DFT results

When CuBi [Pmma, No. 51] is calculated with r2SCAN+rVV10, the E<sub>f</sub> is 0.08 eV/atom.
We ran DFT-r2SCAN on Ca<sub>3</sub>MnN<sub>3</sub> [P6<sub>3</sub>/m, No. 176] and found that its calculated smallest direct gap is 0.27 eV.
We ran DFT-r2SCAN on Ba<sub>3</sub>Bi<sub>2</sub>Zn<sub>2</sub>Sc<sub>2</sub>O<sub>5</sub>(101) surface [I4/mmm, No. 139] and found that its γ<sub>surf</sub> is 0.65 J m-2.
We ran DFT-r2SCAN on Rb<sub>3</sub>LaIrO<sub>6</sub> [R-3c, No. 167] and found that its min(E<sub>non</sub>-FM) − E<sub>FM</sub> is -12 meV per magnetic atom.
When a neutral O-site vacancy in PbAs<sub>2</sub>O<sub>6</sub> [P-31m, No. 162] is calculated with DFT-r2SCAN, the total magnetic moment change ΔM upon vacancy formation is 0.00 μ_B.
We ran r2SCAN+rVV10 on K2S11 [C2] and found that its shear modulus of elasticity is 5 GPa and its elastic modulus is 12 GPa.
When silver trifluoride [P6<sub>1</sub>22, No. 178] is calculated with DFT-r2SCAN, the E<sub>f</sub> is -1.16 eV/atom.
We ran r2SCANh on Zr<sub>3</sub>GeO<sub>7</sub> [C2/c, No. 15] and found that its E<sub>f</sub> is -3.30 eV/atom.
When the (10-17) surface of Rh5Ge3 [R-3m] is calculated with DFT-r2SCAN, the γ<sub>surf</sub> is 1.71 J m-2.
When the (100) surface of Os4TlSb12 [Im-3] (slab: large) is calculated with learned potential, on a structure that it relaxed and DFT didn't, the adsorption energy of OH predicted by a machine-learned interatomic potential on its own optimized structure, with no DFT optimization is -0.11 eV, the adsorption energy of OOH predicted by a machine-learned interatomic potential on its own optimized structure, with no DFT optimization is 3.50 eV and the E<sub>ads</sub>(OH) − E<sub>ads</sub>(OOH) (MLIP energies, MLIP-relaxed geometry, no DFT relaxation) is -3.60 eV.
When BiMg<sub>16</sub>Si<sub>7</sub>O<sub>31</sub>F [Cm, No. 8] is calculated with r2SCAN0, the calculated density is 4.00 g/cc and the E<sub>hull</sub> (compound itself excluded from the hull) is 118 meV/atom.
When λ-Ta2O5 [Pbam] is calculated with DFT-r2SCAN, the calculated band gap is 2.68 eV. As measured, Ta2O5 (phase not stated) has a band gap of 4.2 eV (300 K).